Calculated properties

[PBEsol] In₆P₄AsSb in P3m1 (remark: without LO-TO splitting): top optical phonon = 319 cm⁻¹